Calculations on rutile GeO2:Nb (P42/mnm) with Nb_Ge on 2.08% of Ge sites, 7.5×10²⁰ cm⁻³ (periodic array of neutral dopants, at the undoped r2SCAN lattice, site symmetry mmm) with r2SCAN (remark: not checked against measurements) yield a mean nearest-neighbor distance of Nb of 1.999 Å, a shortest nearest-neighbor distance of Nb of 1.988 Å, a longest nearest-neighbor distance of Nb of 2.005 Å, a displacement of Nb from the lattice site of 0.00 Å, a magnetic moment per dopant of 0.99 μB and a mean nearest-neighbor distance of the replaced atom in the undoped host of 1.888 Å.